Calculated properties

We ran PET-MAD-S 1.6 (machine-learned potential) on a sheet of HfTiSe2Te2 (-1% biaxial strain in its plane) and found that its strain energy per atom is 1.889 meV atom⁻¹ and its mean in-plane 2D stress (positive = tensile) is -0.763 N/m.
When Ba2PbTiO6 (Pmm2) (-2.4% uniaxial strain along [100]) is calculated with DFT (r2SCAN), the strain energy per atom is 6.211 meV atom⁻¹ and the uniaxial stress (tension positive) is -5.605 GPa.
We ran MACE-MPA-0 (machine-learned potential) on LaLuAl2O6 (P-3m1) (+2.25% biaxial strain in the (11-20) plane, other dimensions held) and found that its strain energy per atom is 13.23 meV atom⁻¹ and its direction-averaged in-plane stress σip (positive for tension) is 7.132 GPa.
When RuIr3O8 (R-3) (-2.4% biaxial strain in the (0001) plane) is calculated with DFT (PBE), the strain energy per atom is 21.68 meV atom⁻¹ and the direction-averaged in-plane stress σip (positive for tension) is -14.97 GPa.
When a free-standing 2D crystal of AuBr (-1% biaxial strain in its plane) is calculated with DFT (r2SCAN), the strain energy per atom is 0.685 meV atom⁻¹ and the mean in-plane 2D stress (positive = tensile) is -0.226 N/m.
We ran DFT (PBE) on ordered GaP0.25As0.25Sb0.5 (Cm) (-1% biaxial strain in the (001) plane) and found that its strain energy per atom is 1.940 meV atom⁻¹ and its direction-averaged in-plane stress σip (positive for tension) is -1.102 GPa.
We ran DFT (LDA) on ordered Ge0.125Si0.875 (Pm) (+4.5% shear strain between [010] and [100]) and found that its strain energy per atom is 5.994 meV atom⁻¹ and its shear stress is 2.123 GPa.
We ran PBE+D3(BJ) on TeSe (P3221) (+0.8% biaxial strain in the (0001) plane) and found that its strain energy per atom is 0.371 meV atom⁻¹ and its direction-averaged in-plane stress σip (positive for tension) is 0.304 GPa.
We ran MACE-MPA-0 (machine-learned potential) on ordered Ge0.5Si0.5O2 (C2221) (-1% biaxial strain in the (010) plane) and found that its strain energy per atom is 0.401 meV atom⁻¹ and its direction-averaged in-plane stress σip (positive for tension) is -0.407 GPa.
When ordered In0.8Ga0.2P0.2Sb0.8 (Cm) (+2% biaxial strain in the (010) plane, other dimensions held) is calculated with PET-MAD-S 1.6+D3(BJ) (machine-learned potential), the strain energy per atom is 8.584 meV atom⁻¹ and the direction-averaged in-plane stress σip (positive for tension) is 2.128 GPa.
When HfTaFe4 (P63mc) (-0.75% biaxial strain in the (0001) plane) is calculated with DFT (PBE) (remark: doubtful), the strain energy per atom is 1.260 meV atom⁻¹.
We ran DFT (PBEsol) on Cu2S (P43212) (+1% uniaxial strain along [110], other dimensions held) and found that its strain energy per atom is 0.698 meV atom⁻¹ and its uniaxial stress (tension positive) is 1.576 GPa.